Calculated properties

## a shorted capacitor of wurtzite GaN (0001) between N-ended MoN(0001) electrodes, 8 cation planes thick, NiAs-type MoN strained to fit the film, abrupt single-domain model, planes counted from the interface that the polarization points away from
r2SCAN+rVV10 results
remark: not checked against measurements; an electrode reconstructed
layer-resolved out-of-plane cation–anion polar shift (cation layer 1): 0.65 Å
layer-resolved out-of-plane cation–anion polar shift (cation layer 2): 0.67 Å
layer-resolved out-of-plane cation–anion polar shift (cation layer 3): 0.67 Å
layer-resolved out-of-plane cation–anion polar shift (cation layer 4): 0.67 Å
layer-resolved out-of-plane cation–anion polar shift (cation layer 5): 0.67 Å
layer-resolved out-of-plane cation–anion polar shift (cation layer 6): 0.67 Å

## a shorted capacitor of tetragonal (P4mm) BaTiO3 (001) between SrO-ended SrRuO3(001) electrodes, 21 cation planes thick, ending in TiO2, cubic perovskite SrRuO3 strained to fit the film, abrupt single-domain model, planes counted from the interface that the polarization points away from
r2SCAN+rVV10 results
remark: not checked against measurements
layer-resolved out-of-plane cation–anion polar shift (cation layer 1): 0.11 Å
layer-resolved out-of-plane cation–anion polar shift (cation layer 2): 0.09 Å
layer-resolved out-of-plane cation–anion polar shift (cation layer 3): 0.10 Å
layer-resolved out-of-plane cation–anion polar shift (cation layer 4): 0.08 Å
layer-resolved out-of-plane cation–anion polar shift (cation layer 5): 0.10 Å
layer-resolved out-of-plane cation–anion polar shift (cation layer 6): 0.08 Å

## tetragonal P4mm BaTiO₃(001) slab between two VN(001) contacts held at the same potential, 17 cation planes thick, ending in BaO, rock-salt VN strained to fit the film, abrupt single-domain model, planes counted from the interface that the polarization points away from
r2SCAN+rVV10 results
remark: not checked against measurements
layer-resolved out-of-plane cation–anion polar shift (cation layer 1): 0.61 Å
layer-resolved out-of-plane cation–anion polar shift (cation layer 2): 0.26 Å
layer-resolved out-of-plane cation–anion polar shift (cation layer 3): 0.22 Å
layer-resolved out-of-plane cation–anion polar shift (cation layer 4): 0.20 Å
layer-resolved out-of-plane cation–anion polar shift (cation layer 5): 0.17 Å
layer-resolved out-of-plane cation–anion polar shift (cation layer 6): 0.18 Å

## w-AlN(0001) capacitor (Mo(110) electrodes, shorted, V = 0), 10 cation planes thick, bcc Mo strained to fit the film, abrupt single-domain model, planes counted from the interface that the polarization points away from
r2SCAN+rVV10 results
remark: not checked against measurements
layer-resolved out-of-plane cation–anion polar shift (cation layer 1): 0.60 Å
layer-resolved out-of-plane cation–anion polar shift (cation layer 2): 0.59 Å
layer-resolved out-of-plane cation–anion polar shift (cation layer 3): 0.60 Å
layer-resolved out-of-plane cation–anion polar shift (cation layer 4): 0.60 Å
layer-resolved out-of-plane cation–anion polar shift (cation layer 5): 0.59 Å
layer-resolved out-of-plane cation–anion polar shift (cation layer 6): 0.60 Å